1. monoclinic Cs4MgBi2 [P2_1/c]: DFT (r2SCAN) shear modulus μ 5 GPa, Young's modulus 12 GPa